First-principles data

Q: What does r2SCAN+D3(BJ)-ATM give for a neutral missing Ti atom (site 1 of 2) in Ti$_4$TaNb$_3$C$_8$ (space group C2/m, monoclinic) (simulation box of 48 atoms)?
A: The density of states within about 0.4 eV of the Fermi level is 0.258 states/eV per atom.

Task: estimate the WC result for a neutral Li interstitial in GdH3 (space group P-3c1) (24-atom cell).
Answer: density of states within about 0.4 eV of the Fermi level 0.337 states/eV per atom, net spin moment of the cell 41.79 μB and largest spin moment on one atom 6.931 μB

Q: What does DFT-PBEsol give for CaNiCu$_4$ (space group P$\bar{6}$m2, hexagonal)?
A: The density of states within about 0.4 eV of the Fermi level is 0.374 states/eV per atom.

Task: estimate the DFT-r2SCAN result for Pb at the Ag position in Y$_4$Ag (space group I4/m, tetragonal) (on 1 of 5 sublattice sites).
Answer: density of states within about 0.4 eV of the Fermi level 1.282 states/eV per atom

Task: estimate the DFT-HSE06 result for a neutral H interstitial in Rb3As2 (space group C2/c) (30-atom cell).
Answer: density of states within about 0.4 eV of the Fermi level 0.663 states/eV per atom

Task: estimate the DFT-PBEsol result for Ti$_2$Se$_3$ (space group P$\bar{3}$1c, trigonal).
Answer: density of states within about 0.4 eV of the Fermi level 0.644 states/eV per atom

Task: estimate the HSEsol result for a neutral O interstitial in ordered Zr$_{1.25}$Ti$_{0.75}$N (space group Pmm2, orthorhombic) (simulation box of 36 atoms).
Answer: density of states within about 0.4 eV of the Fermi level 0.359 states/eV per atom

Task: estimate the MS0 result for a neutral missing Y atom (site 1 of 3) in ordered YIn$_{0.2}$Al$_{0.8}$ (space group P4/mmm, tetragonal) (simulation box of 40 atoms).
Answer: density of states within about 0.4 eV of the Fermi level 0.488 states/eV per atom

Q: What does rVV10 give for Cl substituting for S (site 2 of 4) in NbWV2S8 (space group Imm2) (1 in 16)?
A: The density of states within about 0.4 eV of the Fermi level is 0.523 states/eV per atom, the spin polarisation near the Fermi level is -11.62 %, the net spin moment of the cell is 2.322 μB and the largest spin moment on one atom is 0.626 μB.

Q: What does DFT-r2SCAN give for LuMn$_2$C$_2$ (space group Fddd, orthorhombic)?
A: The density of states within about 0.4 eV of the Fermi level is 0.678 states/eV per atom.

Task: estimate the AM05 result for a neutral missing Ba atom in Ba$_2$SnBiO$_6$ (space group Fm$\bar{3}$m, cubic) (simulation box of 40 atoms) (remark: doubtful).
Answer: density of states within about 0.4 eV of the Fermi level 0.085 states/eV per atom

Task: estimate the BEEF-vdW result for ScZrBi (space group I4/mmm).
Answer: density of states within about 0.4 eV of the Fermi level 0.987 states/eV per atom

Q: What does r2SCAN+D3(BJ) give for Ti at the Ta position in 1T-tantalum disulfide (space group P$\bar{3}$m1, trigonal) (on 1 of 9 sublattice sites)?
A: The density of states within about 0.4 eV of the Fermi level is 0.454 states/eV per atom.

Task: estimate the DFT-r2SCAN result for N substituting for S in lautite (CuAsS) (space group Pnma) (1 in 8).
Answer: density of states within about 0.4 eV of the Fermi level 0.184 states/eV per atom

Task: estimate the mBEEF result for Cl at the F position (site 2 of 3) in Ba$_2$F$_5$ (space group Ibam, orthorhombic) (dopant: Cl, 5%).
Answer: density of states within about 0.4 eV of the Fermi level 0.612 states/eV per atom

Q: What does TPSS give for Ag$_6$SnBi (space group P4/mmm, tetragonal)?
A: The density of states within about 0.4 eV of the Fermi level is 0.283 states/eV per atom.

Q: What does PBEsol+D3(BJ) give for Sn substituting for Mg (site 2 of 3) in Mg7In (space group P-6m2) (4.76% Sn)?
A: The density of states within about 0.4 eV of the Fermi level is 0.421 states/eV per atom.

Q: What does DFT-r2SCAN give for Au at the Hf position in Hf$_2$Ge (space group I4/mcm, tetragonal) (on 1 of 16 sublattice sites)?
A: The density of states within about 0.4 eV of the Fermi level is 0.505 states/eV per atom.

Task: estimate the rVV10 result for Sc at the Mo position (site 1 of 2) in Mo$_2$V$_2$S$_7$Se (space group P3m1, trigonal) (on 1 of 6 sublattice sites).
Answer: density of states within about 0.4 eV of the Fermi level 0.366 states/eV per atom, spin polarisation near the Fermi level -24.58 %, net spin moment of the cell 5.139 μB and largest spin moment on one atom 0.810 μB

Task: estimate the DFT-r2SCAN result for a neutral Fe-on-Pt antisite (next to 4 Fe and 8 Pt) in Fe4Pt5Ni4 (space group P-1) (26-atom cell).
Answer: density of states within about 0.4 eV of the Fermi level 0.694 states/eV per atom, spin polarisation near the Fermi level -59.97 %, net spin moment of the cell 37.96 μB and largest spin moment on one atom 3.328 μB

Task: estimate the vdW-DF-cx result for Ga at the Au position in Hf$_5$Co$_2$Au (space group I4/mcm, tetragonal) (on 1 of 4 sublattice sites).
Answer: density of states within about 0.4 eV of the Fermi level 1.013 states/eV per atom

Task: estimate the vdW-DF-cx result for Hf at the Y position in YPdZn$_4$ (space group F$\bar{4}$3m, cubic) (on 1 of 4 sublattice sites) (remark: doubtful: the cells may differ in a second way, such as a distortion that only some of them made, so their differences needn't come from the stated change).
Answer: density of states within about 0.4 eV of the Fermi level 0.567 states/eV per atom

Task: estimate the DFT-HSE06 result for Rh$_2$Ni$_2$AsP (space group P4mm, tetragonal).
Answer: density of states within about 0.4 eV of the Fermi level 0.103 states/eV per atom

Q: What does r2SCAN+SOC give for Y2PtSi3 (space group P6/mmm)?
A: The density of states within about 0.4 eV of the Fermi level is 0.302 states/eV per atom.